Simulation summary

compound	symmetry	case	method	remark	result
reaction Co(tmeda)Cl* → CoCl* + tmeda* on Co/Si-terminated CoSi2(110)	-	tmeda: tetramethylethylenediamine	rev-vdW-DF2	this method puts whole depositions too far uphill	energy of reaction with all species adsorbed separately -0.68 eV
a-In–Ga–Zn–O with cation ratio In:Ga:Zn = 2:1:3	-	O atom (neighbours Zn at 1.92 Å (which has 4 O), Zn at 2.02 Å (4 O), In at 2.16 Å (5 O), Zn at 2.16 Å (4 O); 2.25 Å from the defect) at an O vacancy (charge 0; the missing O was bonded to 3 In and 1 Zn; nearest metals In at 1.9 Å, Zn at 2.3 Å, In at 2.4 Å, In at 2.5 Å and Zn at 2.8 Å)	r2SCAN	such values missed their lab check; a learned potential made the glass; it may ionize in a larger cell	C_Q(¹⁷O) 1.86 MHz; ηQ 0.12
a-HfO2-coated a-In2O3	-	In atom (bonded to 5 O at 2.08 to 2.19 Å; 2.7 Å from the defect's centre; 3.5 Å into the amorphous In2O3 from the interface) at interstitial H (charge +1; 2.1 Å into the amorphous In2O3 from the interface) in a stack	PBEsol ΔSCF on HSE06 geometries	atoms' shifts narrowly missed their lab check; one small model of the interface	defect-induced shift in the In 3d binding energy of the same atom 0.35 eV; initial-state part of the defect-induced In 3d BE shift (same atom, with vs. without the defect) 0.38 eV; In 3d ΔBE, final-state part (with defect minus without, same atom) -0.03 eV
two-atom system of uncharged Os and Tl in free space	-	lowest state found, impact parameter b = 0, vs. Ecm	scalar-relativistic CCSD(T)	not checked against measurements; lacks spin-orbit coupling, which matters here	closest-approach distance at 100 eV 1.292 angstrom
monoclinic HfO2	P2_1/c, monoclinic	complex formed by a carbon-for-oxygen substitution and a lanthanum-for-hafnium substitution, charge +3, on the O site with 3 Hf at 2.04 to 2.14 Å, atom: O with 2 Hf at 1.96 to 2.11 Å and 1 La at 2.39 Å, 2.4 Å from the defect	HSE06 ΔSCF on r²SCAN geometries	such values missed their lab check	O 1s core-level shift relative to the same site in the perfect crystal 0.57 eV; O 1s XPS chemical shift vs. the mean of all oxygen sites in the defect-free crystal 0.31 eV
corundum (Al2O3)	-	complex formed by an yttrium-for-aluminum substitution and a hydrogen interstitial, most favourable atomic arrangement for each defect charge	HSE06	not checked against measurements	relaxation volume in charge state +1 with the Fermi level at the valence band maximum 16.0 Å³; defect relaxation volume in charge state +1 at EF = E_CBM 24.2 Å³; change in formation energy per unit tensile biaxial strain in the (001) plane for charge state +1 with the Fermi level at the valence band maximum -387 meV/%; rate of change of the formation energy with uniaxial-stress tensile strain along [100], q = +1, Fermi energy at the valence band edge, lowest value over orientations -158 meV/%; upper limit over orientations of the formation energy vs. tensile strain slope, uniaxial stress along [100], charge +1, Fermi energy at the valence band edge -107 meV/%
a-In–Ga–Zn–O with cation ratio In:Ga:Zn = 2:1:2	-	O atom (bonded to 1 In and 3 Zn; to 2 In and 1 Zn without the defect; 2.48 Å from the defect) at an O vacancy with one H 3.5 Å away (charge -1; as H on metal; the missing O was bonded to 2 In and 1 Zn; the metals nearest to the vacant site are In at 1.6 Å, Zn at 1.7 Å, Zn at 1.8 Å, In at 3.6 Å and Zn at 4.0 Å)	r2SCAN	such values missed their lab check; a learned potential made the glass; metals trap two of the electrons, and in HSE06 such forms are almost never as stable as charge +1	C_Q(¹⁷O) 3.93 MHz; ηQ 0.40
amorphous In-Zn oxide (In:Zn = 5:1)	-	In atom (with a share of the trapped electrons; neighbours O at 2.13, 2.18, 2.29 and 2.38 Å; nearest metal In at 2.83 Å; 3.25 Å from the defect) at interstitial H (charge -1; as a hydroxyl; nearest metals In at 2.4 Å, Zn at 2.5 Å, In at 2.7 Å, In at 2.9 Å and In at 2.9 Å)	HSE06 ΔSCF on r²SCAN geometries	not checked against measurements; a learned potential made the glass; it may ionize in a larger cell; metals trap two of the electrons, and in HSE06 such forms are almost never as stable as charge +1; without the cell's charged background, about 0.2 eV higher per unit of positive charge	ΔEB(In 3d) with respect to the pristine-film In average -0.18 eV
bare GaAs(110)	-	C atom (bonded to 2 H, O and C; one of 4 alike) of intact adsorbed Si(OEt)4, coverage 0.74 per nm²	r²SCAN ΔSCF on r²SCAN+rVV10 geometries	its lab check passed, but had no case like this; less sure, as electrons probably drifted into a level that the hole pulls down	C 1s binding energy (referenced to the vacuum level of the adsorbate-free surface, calibrated to one measured line) 291.69 eV
fragmentation of surface-bound Si3H8 into SiH3SiH2 and SiH3 adsorbates on Si-terminated Mo3Si(110) after preadsorption of 14.8 × 10¹⁴ F atoms/cm²	-	A = 1.35 nm²	r²SCAN+rVV10//rev-vdW-DF2	the same calculation in rev-vdW-DF2 missed its lab check on clean surfaces' barriers; the surface itself rearranges; the layer rearranges into a lower form than its reference; it may split as it lands; the layer has a lower arrangement that the search missed; counts from the reactant's rearranged layer; the top may be too high, as its layer is in a higher form than the reactant's; may include a further rebuilding of the surface; the barrier may be too low, as DFT didn't follow the whole path; an earlier saddle may be higher	activation barrier relative to the adsorbed reactant 2.99 eV
one S atom on free-standing graphene with a six-atom hole (one ring) whose 6 rim atoms each carry one F	-	position: landing site	r²SCAN+rVV10	-	vertical distance from the central plane of the sheet 1.82 angstrom; atoms-in-molecules (Bader) charge of the sulfur atom -0.01 e; on-site magnetic moment of S within the PAW radius 0.00 μ_B; minimum interatomic distance d_min between guest sulfur and the sheet's carbon 1.81 angstrom; largest shift in position of a sheet atom 0.74 angstrom; total spin magnetic moment 0.00 μ_B
reaction 3/2 [RhCl(CO)2]2(g) + 11/2 SiH4(g) → Rh3Si4(s) + 3/2 SiCl2(g) + 6 CO(g) + 11 H2(g)	-	-	RPBE//rev-vdW-DF2	this method missed its lab check, putting depositions too far uphill	E_elec(products) − E_elec(reactants) 0.16 eV
hydrogen interstitial defect in amorphous In-Sn-Zn oxide of metal composition In:Sn:Zn = 1:1:1	-	site-averaged, EF at the CBM, relative to ½H2	DD-PBE0	a learned potential made the glass; not checked against measurements; some of its traps are shallow in r2SCAN, and may ionise in a larger cell	defect formation energy E^f[X^q] for q = -1 0.46 eV
the reaction Co(iPr-amd)2* → Co(iPr-amd)* + iPr-amd* on Co/Si-terminated CoSi(100) precovered with 10.2 H per nm²	-	1.56 nm² cell, iPr-amd: N,N'-diisopropylacetamidinate	r²SCAN+rVV10//rev-vdW-DF2	the same calculation in rev-vdW-DF2 missed its lab check on clean surfaces' barriers; the energy of spin polarization is rev-vdW-DF2's; the clean surface was searched harder than the layer; only an estimate, as no saddle converged; the slab's lower magnetic state isn't used; may be bound too weakly, as this method favours another spin; the clean surface's value is doubtful; it binds differently on the clean surface	change in transition-state energy from the clean surface, with both energies relative to the gas 2.35 eV
ordered Mg0.5Zn0.5O	Pmc2_1, orthorhombic	gadolinium-for-zinc substitution, atomically ordered alloy	DD-RSH-CAM	-	nearest-neighbour Gd–O distance, charge state +1 2.14 angstrom; off-centre displacement of the Gd atom at charge +1 0.10 angstrom
adsorbate-free Mo(110)	-	band of the rock of CH3 bonded to Al (mixed with the rock of CH3 bonded to Al and Mo; the higher in wavenumber of 2 such; one mode per cell) at the reacting site after the step AlHMe2 → AlMe2* + H*, simulation cell of 1.1 nm²	r²SCAN+rVV10	not checked against measurements; the product may have lower forms	infrared intensity per cell for polarization perpendicular to the surface 13 km/mol
Al3Sc	Pm-3m, cubic	Br trapped at a vacancy of Al, Br with 4 Sc and 8 Al neighbors, including Al vacancy formation, chemical potentials from gaseous Br2 for Br and the pure element for Al	RPBE on rescaled r²SCAN geometries	not checked against measurements	solution energy without ZPE correction 2.13 eV; impurity solution energy after r2SCAN zero-point correction 2.14 eV
monoclinic ZrO2	-	complex formed by a germanium-for-zirconium substitution and a fluorine interstitial, defect charge 0, electron spin 1/2, point symmetry ~C1	r²SCAN on HSE06 geometries	a lower, rearranged state exists	net unpaired spin on all fluorine atoms combined 0.00 electrons; net unpaired spin on all germanium atoms combined 0.00 electrons; net unpaired spin on all oxygen atoms combined 1.03 electrons; net unpaired spin on all zirconium atoms combined -0.03 electrons
As2Se3	C2/m	interstitial Pt, with the pure elements as reservoirs	r²SCAN+rVV10 with HSE06 band edges	a lower state may be missing; not checked against measurements	midgap formation energy 0.58 eV; preferred defect charge q with the electron chemical potential at mid-gap 0.00 e
HfN	Fm-3m	Ar trapped at a vacancy of N, Ar next to 6 Hf and 12 N, including the vacancy's formation, Ar taken from Ar gas, removed N referred to the pure element	RPBE on rescaled r²SCAN geometries	not checked against measurements	solution energy without ZPE correction 12.67 eV; impurity solution energy after r2SCAN zero-point correction 12.71 eV
Cd-doped AlP (F-43m, 6.25% of Al sites substituted, 1.5×10²¹ cm⁻³)	-	neutral dopants in a periodic supercell, undoped r2SCAN lattice parameters, without SOC	LAK on r²SCAN geometries	not checked against measurements	number of valence-band holes per acceptor 1
OH-terminated α-cristobalite SiO2(101) with 4.9 single Si-OH groups per nm²	-	band of the O-H stretch of weakly hydrogen-bonded OH bonded to Si (the higher in wavenumber of 2 such; 4 modes per cell), simulation cell of 1.6 nm²	rev-vdW-DF2	not checked against measurements	infrared intensity per cell for polarization perpendicular to the surface 10 km/mol
the aqueous cleavage of the Si-Si bond of SiH(OH)-Si on an edge of a ten-atom cage cut from silicon and capped with H, as on a (100) face (a cluster model of silicon) by HF with H3O⁺	-	3 further explicit waters, etchant at 1 mol/L, its parts already together, associative path	B3LYP-D4/C-PCM	this method missed its lab check	free energy rise between the two structures that determine the ωB97M-V barrier (25 °C) 117.1 kJ/mol
a single Zr adatom at a B step (with a triangular microfacet) of Cu(111)	-	-	transition-state theory on RPBE with r²SCAN+rVV10's prefactor	the same calculation in r2SCAN+rVV10 missed its lab check on barriers; the adatom is metastable, as it's lower once it enters or rearranges the surface; only a scale, as the barrier is under 3 kT	per-path rate constant for adatom hopping on the terrace at 25 °C 6.2e+11 s⁻¹; per-path rate constant for adatom hopping on the terrace at 100 °C 7.8e+11 s⁻¹; per-path rate constant for adatom hopping on the terrace at 250 °C 1e+12 s⁻¹; per-path rate constant for adatom hopping on the terrace at 400 °C 1.2e+12 s⁻¹